Computed values

* low-density amorphous InGaZnO4 (5.24 g/cm³), Ga atom (with a share of the trapped electrons; neighbours O at 1.81 and 1.94 Å; H at 1.82 Å; nearest metal In at 2.61 Å; 1.72 Å from the defect) at an O vacancy holding one H (charge -1; as H on metal; the missing O was bonded to 2 Ga and 1 Zn; nearest metals Ga at 1.7 Å, Ga at 1.8 Å, Zn at 3.1 Å, Zn at 3.3 Å and In at 3.4 Å): LAK on r2SCAN geometries (remark: such values missed their lab check; a learned potential made the glass; metals trap two of the electrons, and in HSE06 such forms are almost never as stable as charge +1) gallium-71 quadrupolar coupling C_Q -34.2 MHz, asymmetry η_Q of the quadrupole coupling tensor 0.80
* gas-phase dissociative electron attachment e⁻ + MoO2(OMe) → MoO2 + OCH3⁻: B2GP-PLYP-D3(BJ)//ωB97X-D3(BJ) (remark: not checked against measurements) thermochemical threshold E_th(0 K) 3.04 eV